Formula  Symmetry  System  Method  Remark  Result
(10-10) AlSiO3 surface  P-31m, no. 162  8.2 Å film  r²SCAN  -  conduction band minimum below the vacuum level 1.75 eV
(100) CaCuP2 surface  Cmcm, no. 63  10.2 Å film  HSE06  -  density of states within about 0.2 eV of the Fermi energy 0.258 states/eV per atom
LuH2O2Cl  P21/m, no. 11  neutral Lu-site vacancy, 24-atom cell  WC  -  computed largest energy gap near the Fermi level 3.856 eV; computed E_LUMO − E_HOMO 0.180 eV
Cs3Rb2CuSb2  R-3m, no. 166  -  r²SCAN  -  Voigt–Reuss–Hill shear modulus 6.91 GPa; E_Hill 17.98 GPa; C11 28.81 GPa; C12 10.88 GPa; C13 4.25 GPa; C33 39.37 GPa
ordered ZrSe0.25S0.75  I4mm, no. 107  -  SOGGA  doubtful  mixing enthalpy with respect to P4/nmm ZrS and P4/nmm ZrSe 21.54 meV/atom
Ge6SnSe8  R-3, no. 148  isolated sheet, 2 layers  r2SCAN+rVV10  -  energy of cleavage 0.31 J m⁻²
(001) Ni4Au2Si7 surface  C2/m, no. 12  22.4 Å film  r²SCAN  -  average nearest-neighbor distance ⟨dNN⟩ 2.316 Å; slab thickness between the outermost nuclei 21.01 Å; shortest interatomic distance 2.230 Å
Ca2MoN3  P-1  -  PBEsol  -  directionally averaged hole effective mass (harmonic mean) 1.438 m_e; Voigt–Reuss–Hill shear modulus 41.01 GPa; E_Hill 107.9 GPa; isotropic Poisson ratio (VRH) 0.316; longitudinal acoustic velocity (polycrystalline average) 6.096 km/s
ZrGeSSe3  Cmc21, no. 36  isolated sheet, 1 layer  rev-vdW-DF2  doubtful: it includes the strain energy of another functional's geometry  E_form -0.78 eV/atom
Tl2ZrS3  P21/m, no. 11  neutral S-site vacancy (3-fold site), 24-atom cell, from the pure elements  r2SCAN-L  doubtful: it includes the strain energy of another functional's geometry  ΔEf 3.72 eV
W2Ag2CuAl3  P4mm  Ti substituting for W (next to 4 Ag, 4 Al and 4 Cu), 1 in 8  PBEsol  -  energy of substitution -1.49 eV
NbPd9Al2  P4/mmm, no. 123  neutral Pd-site vacancy (site 2 of 4), 48-atom cell, from the pure elements  HSE06  doubtful: it includes the strain energy of another functional's geometry  ΔEf 1.79 eV